Computed values

Q: What does DFT-r2SCAN give for EuScZn4 (space group #47)?
A: The bulk modulus is 60 GPa.